DFT results

- hexacoordinate site on the (01-12) face of GaF3, reaction Ga* + 3 F* + 3 CH3OH(g) → Ga vacancy + Ga(OCH3)3(g) + 3 HF(g) at a top Ga atom (originally bonded to 6 F), 2.01 nm² cell: ωB97M-V//r2SCAN+rVV10 (remark: r2SCAN+rVV10 missed its lab check on which materials etch) overall reaction energy per atom removed 5.18 eV
- fluorinated monoclinic HfO2(-111), with 18.3 F per nm², reaction Hf* + 4 F* + 3 Hacac(g) → Hf vacancy + HfF(acac)3(g) + 3 HF(g) at a top Hf atom (originally bonded to 6 F; already out on the surface, 6.3 Å from its lattice site), in a rebuilt form of the surface, 1.31 nm² cell: ωB97M-V//r2SCAN+rVV10 (remark: r2SCAN+rVV10 missed its lab check on which materials etch; the surface has many rebuilt forms, and lower ones may exist; the surface is metastable, as it has a lower form) overall reaction energy per atom removed 2.03 eV